Simulation summary

## IrPtCo6Si4 (space group Pm, monoclinic)
DFT-PBEsol results
formation energy: -0.52 eV/atom

## Co2Cu5 (space group C2/m, monoclinic)
DFT-r2SCAN results
shortest distance between two atoms: 2.443 Å

## ordered In0.25Al0.75P (space group Cm, monoclinic), (010) slab, 9.8-Å-thick slab
DFT-PBEsol results
electron affinity: 4.01 eV

## CsLuTe2 (space group R-3m, rhombohedral), (11-20) slab, 4.4-Å-thick slab
r2SCAN+SOC results
calculated band gap: 2.53 eV

## Zr3CrAl2C2 (space group P3m1), neutral Al-on-Zr antisite (site 1 of 3), 32-atom cell, from the pure elements
DFT-r2SCAN results
formation energy: 1.96 eV

## ordered In0.5Ga0.5F3 (space group P-31c, trigonal), In_Ga^× center, 48-atom host supercell, chemical potentials taken from the elemental phases
BEEF-vdW results
remark: doubtful: it includes the strain energy of another functional's geometry
formation energy: 0.73 eV

## Ag2O3 (space group Fdd2, orthorhombic), (110) slab, 4.0-Å-thick slab
DFT (LDA) results
remark: doubtful: it includes the strain energy of another functional's geometry
surface energy: 1.73 J/m2

## HfNb2P (space group Cmcm), Zr substituting for Hf, 1 in 6
MS-PBEl results
remark: doubtful: it includes the strain energy of another functional's geometry
substitution energy: -0.11 eV

## MgRuO4 (space group P2/c, monoclinic), (001) slab, 5.0-Å-thick slab
HSE03 results
electron affinity: 5.67 eV

## ordered Zr0.5Ti0.5Se1.5Te0.5 (space group Pm, monoclinic), V_Se^× center (site 3 of 6), 24 atoms/cell
rev-vdW-DF2 results
density of states within about 0.4 eV of the Fermi level: 0.554 states/eV per atom

## AgLiCdSiSe2S2 (space group P1)
DFT-HSE06 results
calculated band gap: 2.49 eV

## CaPtZn3, (110)-oriented slab, thickness ≈ 10 Å, indexed as {112} in the underlying tetragonal cell
DFT-r2SCAN results
work function: 4.00 eV